formula & space group & system & functional & remark & result \\
\hline
Y₂O₃ (bixbyite), (111) surface, no adsorbates & - & ligand transfer O* + SO2Cl2 → O-SO2Cl* + Cl*, which hands Cl to a top Y atom (originally bonded to 5 O), 1.94 nm² supercell & rev-vdW-DF2//r²SCAN+rVV10 & not checked against measurements; a barrierless path may exist; a higher saddle may lie on the way; the saddle covers only a later part of the step; the saddle covers only part of the step & E_b,rev 1.31 eV \\
dissociation of adsorbed SiClCH₃ into adsorbed SiCH₃ and Cl on the Co/Si-terminated CoSi₂(110) surface & - & - & harmonic transition-state theory on r²SCAN+rVV10//rev-vdW-DF2 & the same calculation in rev-vdW-DF2 missed its lab check on barriers & log10 of the forward rate coefficient in s⁻¹ at 200 °C 10.2; log10 of the forward rate coefficient in s⁻¹ at 300 °C 10.6; log10 of the forward rate coefficient in s⁻¹ at 400 °C 10.9; common logarithm of the rate constant of the back reaction in s⁻¹ per site, at 300 °C and unit coverages 5.0 \\
pristine GaN(10-10) & - & ordered monolayer of the carboxylic acid C3H6O2 (R-COOH → RCOO* + H*, R = ethyl, H* on a surface anion), molecules packed at 2.43 per nm², 2 to a cell & r²SCAN+rVV10 on rev-vdW-DF2 geometries & not checked against measurements & energy change per molecule on reaction of the gas with the uncoated surface (negative if energy is released) -3.84 eV \\
Ge(001)-(2×1) with no spectator adsorbates around the reaction site & - & reaction Ga(C2H5)2* → GaC2H5* + H* + C2H4(g) (β-hydride elimination; the group's β H atom goes to a surface Ge atom that is three or more bonds from its site) at the two atoms of one dimer (Ge-Ga(C2H5)2 and Ge-H), 2.56 nm² supercell & r²SCAN+rVV10 & the surface rearranged as it relaxed & d(H–Ge) at the TS (bond formed) 1.63 Å; transition-state interatomic distance of the C–H bond broken in the reaction 1.62 Å; transition-state interatomic distance of the Ga–C bond broken in the reaction, smaller of two values 2.30 Å; TS bond length of the longer of the two Ga–C bonds that are cleaved 3.30 Å; lower bound on the imaginary vibrational wavenumber of the transition state 560 cm-1 \\
rocksalt MgO & - & boron dopant on a magnesium site adjacent to a boron dopant on a magnesium site, charge +2, atom: Mg with 6 O at 2.00 to 2.19 Å and 1 B at 2.41 Å, 2.4 Å from the defect & DFT (r2SCAN) & - & ground-state q_Bader(Mg) 1.66 e; Bader charge difference Δq of Mg (defective minus pristine crystal) -0.01 e \\
(101) surface of α-cristobalite SiO₂ with 4.9 Q³ silanols/nm² & - & band of the symmetric Si-O stretch of O bonded to C and Si (mixed with the skeletal bend at Si bonded to C and three O; one mode per cell) at the reacting site after the step O-H* + SiPh(OMe)3 → O-SiPh(OMe)2* + MeOH, 1.6 nm² surface cell & DFT-PBEsol & not checked against measurements; another conformer than in r2SCAN+rVV10; the product may have lower forms; rough, from few k-points & per-cell infrared absorption intensity summed over x and y in the surface plane 170 km/mol \\
perovskite SrTiO3 with 4 Ba for Sr in 8 formula units & - & one quasi-random cell, (110) film at -2% biaxial strain, space group Ama2 & DD-PBE0 on r²SCAN+rVV10 geometries & not checked against measurements; for one orientation of the dopants & calculated band-gap energy 3.4 eV \\
hydroxylated wurtzite-phase ZnO(10-10) carrying 3.0 terminal and 3.0 bridging OH with 3.0 co-adsorbed H₂O per nm² & - & surface O atom (bonded to 3 Zn, and to Mg of the adsorbate; 1.4 Å below the adsorbate-free surface's top heavy atom) beside the adsorbed product of the step O-H* + MgCp2 → O-Mg(C5H5)* + CpH, at a coverage of 0.75/nm² & r²SCAN+rVV10 & the product may have lower forms & shortest O–Zn bond length 1.96 Å; longest O-Zn bond distance 1.98 Å; O(surface)-Mg(adsorbate) bond distance 2.09 Å \\
InP & #216 & sulfur on the phosphorus sublattice at the In-core 30° Shockley partial dislocation, Burgers vector 1/6⟨112⟩, line along ⟨110⟩, glide plane (111), core structure: glide set, with its core atoms paired along the line, one defect per 16.7 Å of line & DFT (r2SCAN) & - & distance between S and its closest neighboring atom at the core, charge +1 2.58 Å; Löwdin Q(S), core site, charge state +1 -0.27 e; separation between the most favourable binding site and the centre of the dislocation core in charge state +1 3.3 Å; excess Voronoi volume of its most stable site in the clean dislocation core, for charge state +1 -0.6 % \\
4H-SiC & P63mc & vacancy of C next to interstitial H, on the hexagonal site of C, net spin 1 μB at charge +2 and 0 μB at charge +1, in a metastable form at charge +1 & DD-r²SCAN + one-dimensional multiphonon theory with HSE06 coupling & one charge is never the lowest (negative U); other routes probably dominate; such values missed their lab check badly, and real capture can be far faster & hole capture cross section by direct multiphonon emission at 300 K for the defect in charge state +1 1.3e-20 cm² \\
gas-phase reaction GeCl₄ + (CH₃)₂NNH₂ → GeCl₃NHN(CH₃)₂ + HCl & - & - & transition-state theory with Eckart tunneling on PBE0-D3(BJ)//ωB97X-D3(BJ) & the same calculation in ωB97M-V missed its lab check on rates & log10 k at 100 °C (high-pressure limit, k in cm³ molecule⁻¹ s⁻¹) -22.3; log10 k at 200 °C (high-pressure limit, k in cm³ molecule⁻¹ s⁻¹) -20.8; log10 k at 300 °C (high-pressure limit, k in cm³ molecule⁻¹ s⁻¹) -19.8; log10 k at 400 °C (high-pressure limit, k in cm³ molecule⁻¹ s⁻¹) -19.1 \\
slab model of the orthorhombic Pca21 HfO₂ (100) surface (free-standing, 6 cation layers) & - & 1×2 surface cell, polar axis c, bare, 1 Ta and 1 N replacing Hf and O respectively per 51 Å² cell, dopants one cation layer beneath the surface & r²SCAN+rVV10 & this method missed its lab check; the doped film is only metastable; the doped film is only metastable with the dopants in the middle & E_seg, energy with the dopant at the segregated site minus that with it at the film center -0.201 eV per Ta \\
amorphous In-Ga-Zn oxide (In:Ga:Zn = 2:1:1) & - & Zn atom (bonded to 4 O; 3.38 Å from the defect) at an O vacancy (charge 0; the missing O was bonded to 1 In and 2 Ga; nearest metals In at 1.6 Å, Ga at 1.7 Å, Ga at 2.2 Å, Zn at 3.4 Å and Zn at 3.5 Å) & LAK on r²SCAN geometries & such values missed their lab check; a learned potential made the glass & nuclear quadrupole coupling constant C_Q of ⁶⁷Zn 24.8 MHz \\
zincblende ZnTe & - & chlorine dopant on a tellurium site adjacent to a hydrogen interstitial, most stable geometry for each charge state & DD-r²SCAN & not checked against measurements & relaxation volume in charge state 0 -3.1 Å3; minimum dE_f/dε over defect orientations for biaxial tensile strain in the (001) plane, charge state 0 -34 meV/%; max. slope of formation energy vs. (001) biaxial tensile strain across orientational variants of the defect, charge 0 95 meV/%; rate of change of the formation energy with uniaxial-stress tensile strain along [110], q = 0, lowest value over orientations -17 meV/%; strain derivative of the defect formation energy for uniaxial stress along [110] (tensile strain positive), charge state 0, maximum over defect orientations 72 meV/% \\
an O vacancy with added S near the interface of amorphous La2O3 on amorphous SiO2 & - & 1.8 Å into the amorphous La2O3 from interface 1 & hybrid DFT (HSE06) & one site in one model; a metastable level; the defect moves or rebonds away from this site; includes a wider rearrangement of the stack; an unsure charge correction; its depth differs with its charge; this method missed its lab check & E_t − E_v (+5/+4), a-La₂O₃ 1.62 eV; E_t − E_v (+4/+3), a-La₂O₃ 3.31 eV; E_t − E_v (+2/+1), a-La₂O₃ 3.47 eV \\
gallium zinc oxide (amorphous, 5 Ga per 1 Zn) & - & Ga atom (neighbours O at 1.83, 1.84, 1.85 and 1.88 Å; nearest metal Ga at 2.96 Å; 2.44 Å from the defect) at interstitial H (charge +1; as a hydroxyl; nearest metals Ga at 2.4 Å, Ga at 2.4 Å, Ga at 2.8 Å, Zn at 2.9 Å and Ga at 3.0 Å) & HSE06 on r²SCAN geometries & such values missed their lab check; a learned potential made the glass & ⁷¹Ga NMR quadrupolar coupling parameter C_Q -15.8 MHz; η (EFG) 0.63 \\